First-principles data

With r²SCAN+rVV10, we obtain for the band of the Si-O stretch of OH bonded to Ir and Si (one mode per cell) at the reacting site after the step O-H* + Ir(EtCp)(cod) → O-Ir(cod)* + EtCpH (cod = 1,5-cyclooctadiene) on Q³ α-cristobalite SiO2(101) surface (4.9 SiOH nm⁻²) (1.6 nm² cell) (remark: such values missed their lab check in r2SCAN+rVV10; the product may have lower forms) a harmonic wavenumber of 850 cm-1.